1. La6P5S (C2/m, monoclinic), (010) face, 18.9 Å slab: DFT (r2SCAN) specific surface energy 1.4 J/m^2